Formula	Space group	System	Functional	Remark	Computed Eg [eV]	measured
ScAgSn	F-43m	-	OFR2	-	0.00	-
ZnPd₂Sc₃	P4/mmm	-	HSE	-	0.00	-
NbHfCN	Pmma	-	PBEsol+DMFT	-	0.00	-
Zn₃CdS₂Te₂	R3m	-	SCAN0	-	1.55	-
CaBr₂	Fm3̄m	-	HSE	-	5.09	-
HfSi3O8	C2/m	-	HSE	-	5.28	-
tetragonal scheelite VBiO₄	-	-1% uniaxial strain parallel to [001]	rMS-RPBEl	-	2.28	-
Bi₂CdSr₂	Cmc2₁	-	evGW0@r2SCAN	-	0.42	-
CdMg2S3	Cc	-	HISS	-	4.10	-
Nb₂TaTiN₄	P4mm	-	HSE	-	0.00	-
Ga₂PSb	P3m1	+1% uniaxial strain parallel to [11̄00]	LDA	-	0.00	-
K₄SiGeP₄	I222	-	ωB97X	-	6.26	-
SrSnO3	Cmcm	+1.6% uniaxial strain along [100], other dimensions held	GGA-PBEsol	-	2.21	unstrained SrSnO3 (Pnma): band gap 3.93 eV
BaPbWO6	P312	at 4 GPa	TASK	-	2.15	-
LuTaSe4	P2/c	-	mBJ	-	1.03	-
Gd3ScO	Pm-3m	at 6 GPa	r²SCAN	not the ground state	0.00	-